Computed values

## otherwise H-covered Si(110), those unreacted Si-H bonds that were held in place (9 per cell) around the step SiH2CH3* → SiH* + CH4(g) (at two bonded surface atoms (Si-SiH2CH3 and Si-H)), 1.3 nm² cell
finite-field PBEsol results
remark: not checked against measurements; each bond is taken as a local mode
summed infrared intensity of their stretches (before the step, field normal to the surface): 56 km/mol

## bare, unpassivated (-111) surface of the monoclinic polymorph of HfO2, surface Hf atom (bonded to 6 O, and to F of the adsorbate; 1.1 Å below the adsorbate-free surface's top heavy atom) beside intact adsorbed ClF3, coverage 0.76 per nm²
PBEsol ΔSCF on r²SCAN+rVV10 geometries results
remark: its lab check passed, but had no case like this; its calibration, in a metal, may not carry over; at best metastable, as a reacted form is lower; less sure for a transition metal in a compound
core-level Hf 4f7/2 binding energy (from the vacuum level of the adsorbate-free surface, calibrated to one measured line): 21.50 eV